Crystal; Symmetry; System; Method; Surface energy [J/m²]
Mo2NiP(110) slab; C2/m, No. 12; nonmagnetic calculation; r2SCAN meta-GGA; 1.99
Na4OI2(001) slab; I4/mmm, No. 139; -; r2SCAN meta-GGA; 0.11